| Compound | Space group | Case | Theory | Remark | Result | measured |
|---|---|---|---|---|---|---|
| In2ZrF6 | P-3m1 | -2.4% biaxial strain in the (0001) plane | r2SCAN+rVV10 | - | lattice constant a 5.951 Å; cell parameter along the c axis 5.019 Å; D_calc 4.690 g/cm3; average nearest-neighbor distance 2.117 Å; shortest bond length from In to its first coordination sphere 2.473 Å; d_max from In to its first coordination shell 2.473 Å | - |
| CoPtSi | F-43m | fixed PtPdSi cell | HSEsol | - | net spin moment 0.44 μ_B/atom | - |
| Al2GaN4Sc | P-42m | biaxially strained by +0.5% in the (001) plane | PBEsol | without LO-TO splitting | highest Γ-point phonon frequency 696 cm-1 | - |
| CdLa2O6Pb | R3 | - | LDA | - | softest optical mode frequency at q = 0 (negative if unstable) 113.1 cm-1 | - |
| chalcopyrite magnesium germanium phosphide | - | uniaxial strain ∥ [001]: +2.4%, transverse dimensions constant | PBEsol | - | calculated minimum vertical band gap 1.452 eV | unstrained MgGeP2 (sphalerite, F-43m): band gap 2.0 eV |
| Hf2N6Ti3Zr | C2/m | - | r2SCAN+SOC | - | near-Fermi-level density of states (DOS, window half-width ≈ 0.4 eV) 0.386 states/eV per atom | - |
| Li2S3SeTa2 | P3m1 | -1.5% [1-100] uniaxial strain | PET-OMat-S (machine-learned potential) | - | volume 16.3 A^3/atom | - |
| CuPt-ordered AsGa2P | - | biaxially strained by +1% in the (0001) plane | MACE-MPA-0 (machine-learned potential) | - | strain energy Es 2.149 meV per atom; average of the two in-plane principal stresses (tension taken as positive) 1.528 GPa | - |
| Al2Ga3N4P | R3m | biaxially strained by +1% in the (10-10) plane | LDA | - | near-Fermi-level density of states (DOS, window half-width ≈ 0.2 eV) 0.063 states/eV per atom | - |
| Mo3Ta4 | P6/mmm | - | HSE06 | - | formation energy from the elements -0.04 eV atom⁻¹ | - |
| BRu2 | Pnnm | - | OFR2 | - | volume 11.6 A^3/atom | - |
| CdF2H2O2Zn | Pm | - | r2SCAN | - | mean Zn-site bond distance (CN = 6) 2.109 Å | - |
| Br3FNa4 | Pm-3m | - | PBEsol | - | θD^el 241.7 K | - |
| Cu3HfTi2 | P-3m1 | - | LDA | - | calculated energy band gap 0.00 eV | - |
| AuBr3ClRb2 | Amm2 | - | HSE06 | - | near-Fermi-level density of states (DOS, window half-width ≈ 0.4 eV) 0.325 states/eV per atom | - |
| As2HfRu2 | I4/mmm | fixed HfRu2P2 cell | PBEsol | without LO-TO splitting | highest Γ-point phonon frequency 456 cm-1 | - |